HfSnGe2O8 in P-1 / WC (remark: doubtful: it includes the strain energy of another functional's geometry) / enthalpy of mixing ΔH_mix from the C2/m end members HfSn3O8 and HfGe3O8: 6.827 meV atom⁻¹